DFT (LDA) predicts that v_Ru (q = 0) in CoRuVMg (F-43m, no. 216) (32-site supercell, all Δμ = 0 relative to the elemental phases) (remark: doubtful: it includes the strain energy of another functional's geometry) has a formation energy of 1.7 eV. DFT-PBEsol predicts that In_As (q = 0) (site 3 of 3) in Ga5InAs3Sb3 (Pm, no. 6) (24-site supercell, all Δμ = 0 relative to the elemental phases) (remark: doubtful) has a formation energy of 1.5 eV. DFT-PBEsol gives a neutral Ni vacancy in Sr2FeNiO6 (Fm-3m) (40-atom cell, from the pure elements) a formation energy of 4.5 eV. DFT-r2SCAN predicts that a neutral Mg-on-Ge antisite (4-fold site) in Sr2Mg4InGe3 (P-4m2) (30-atom cell, from the pure elements) has a formation energy of 0.6 eV. DFT-HSE06 predicts that a neutral Al vacancy (8-fold site) in RuNi4Al5 (P4/m) (30-atom cell, from the pure elements) (remark: doubtful: it includes the strain energy of another functional's geometry) has a formation energy of 2.8 eV. DFT-PBEsol predicts that In_Au (q = 0) (site 4 of 4) in In2CuAu9 (P4/mmm, no. 123) (24-site supercell, all Δμ = 0 relative to the elemental phases) (remark: doubtful) has a formation energy of 0.0 eV. DFT-HSE06 gives V_Cs (q = 0) in TlLiCs2Cl6 (Fm-3m, no. 225) (30-site supercell, all Δμ = 0 relative to the elemental phases) (remark: doubtful: it includes the strain energy of another functional's geometry) a formation energy of 6.5 eV. optB88-vdW gives Ag_Cr (q = 0) in Cr2NiAg2Se6 (C2/m, no. 12) (33-site supercell, all Δμ = 0 relative to the elemental phases) (remark: doubtful: it includes the strain energy of another functional's geometry) a formation energy of 2.0 eV. DFT (LDA) gives V_S (q = 0) (site 3 of 4) in SnTiS2Se2 (P3m1, no. 156) (48-site supercell, all Δμ = 0 relative to the elemental phases) (remark: doubtful: it includes the strain energy of another functional's geometry) a formation energy of 2.1 eV. vdW-DF2 gives Co_Pt (q = 0) (site 4 of 4) in Ni3Pt4CoSi8 (Pm, no. 6) (32-site supercell, all Δμ = 0 relative to the elemental phases) (remark: doubtful: it includes the strain energy of another functional's geometry) a formation energy of -0.6 eV. DFT-r2SCAN gives V_N (q = 0) (site 6 of 6) in AlSc3N4 (P2/m, no. 10) (32-site supercell, all Δμ = 0 relative to the elemental phases) a formation energy of 4.5 eV. DFT-r2SCAN gives Rh_Nb (q = 0) in Co2RhNb8Sb4 (I-42m, no. 121) (30-site supercell, all Δμ = 0 relative to the elemental phases) a formation energy of 0.2 eV. DFT-HSE06 gives V_Cu (q = 0) in SnCuZr (P6_3mc, no. 186) (36-site supercell, all Δμ = 0 relative to the elemental phases) (remark: doubtful: it includes the strain energy of another functional's geometry) a formation energy of 0.6 eV. vdW-DF-C09 predicts that V_Zn (q = 0) in ZnCa3O4 (Cmmm, no. 65) (32-site supercell, all Δμ = 0 relative to the elemental phases) (remark: doubtful: it includes the strain energy of another functional's geometry) has a formation energy of 5.4 eV. r²SCAN+D3(BJ)+SOC predicts that V_Ga (q = 0) (5-fold site) in Ga2Sc5YN8 (Cm, no. 8) (48-site supercell, all Δμ = 0 relative to the elemental phases) has a formation energy of 5.7 eV. DFT-r2SCAN predicts that v_S (q = 0) (site 1 of 4) in V5KS8 (C2/m, no. 12) (28-site supercell, all Δμ = 0 relative to the elemental phases) has a formation energy of 2.7 eV. r²SCAN+D3(BJ)-ATM gives Te_Se (q = 0) (site 4 of 7) in MoW3Se7Te (Pm, no. 6) (24-site supercell, all Δμ = 0 relative to the elemental phases) a formation energy of 0.9 eV. DFT-r2SCAN gives a neutral Ni vacancy (11-fold site) in LaPdNi4 (Cmmm) (36-atom cell, from the pure elements) a formation energy of 0.8 eV. DFT (LDA) gives H_i (q = 0) in AlPt5 (P-62m, no. 189) (aluminum-rich, 36 atoms/cell) (remark: doubtful: it includes the strain energy of another functional's geometry) a formation energy of 0.0 eV. DFT-PBEsol gives V_Ga (q = 0) (site 1 of 4) in Ga4InNAs4 (R3m, no. 160) (40-site supercell, all Δμ = 0 relative to the elemental phases) (remark: doubtful) a formation energy of 2.7 eV. DFT-r2SCAN gives a neutral Ti vacancy (site 2 of 2) in Ti3InS6 (P-3m1) (30-atom cell, from the pure elements) (remark: doubtful: it includes the strain energy of another functional's geometry) a formation energy of 3.5 eV. DFT-PBEsol gives a neutral Cd-on-Mg antisite (next to 3 S and 1 Se) in Mg3Cd3S2Se4 (P3m1) (36-atom cell, from the pure elements) a formation energy of 1.5 eV. r²SCAN+SOC predicts that Sb_Cu (q = 0) (site 1 of 11) in Cu11Sb3 (Pm, no. 6) (copper-rich, 28 atoms/cell) (remark: doubtful: it includes the strain energy of another functional's geometry) has a formation energy of 1.6 eV. DFT-HSE06 predicts that O_i (q = 0) in TlGeVCl6 (P312, no. 149) (27-site supercell, all Δμ = 0 relative to the elemental phases) (remark: doubtful: it includes the strain energy of another functional's geometry) has a formation energy of 1.1 eV.